First-principles data

According to rVV10, S1 Se1 Si1 (No. 46) (remark: doubtful: it relaxed to a cell whose proportions differ from the given one's by over 8%; without LO-TO splitting) has an ω_max(Γ) of 550 cm-1.
At the Stillinger-Weber (force field) level, Hg3 Se2 Te1 (No. 156) (remark: without LO-TO splitting) shows an ω_max(Γ) of 210 cm-1.
At the DFT-PBEsol level, Ag1 Au1 Sn2 (No. 123) (remark: without LO-TO splitting) shows an ω_max(Γ) of 113 cm-1.
At the r²SCAN+D4 level, Ba1 O4 Ra3 (No. 65) (on the lattice of Ra3SrO4) (remark: without LO-TO splitting) shows an ω_max(Γ) of 404 cm-1.
At the PET-OMat-S (machine-learned potential) level, Ba1 Cd1 Cu1 (No. 187) (remark: without LO-TO splitting) shows an ω_max(Γ) of 132 cm-1.
According to r²SCAN+rVV10, ordered W0.75Mo0.25Se2 (No. 187) (remark: without LO-TO splitting) has an ω_max(Γ) of 355 cm-1.
According to DFT-r2SCAN, WMoSn (I4/mmm) (at 3 GPa) (remark: without LO-TO splitting) has an ω_max(Γ) of 263 cm-1.
According to DFT-r2SCAN, ordered HgGe0.5Sn0.5Bi2 (No. 82) (remark: without LO-TO splitting) has an ω_max(Γ) of 176 cm-1.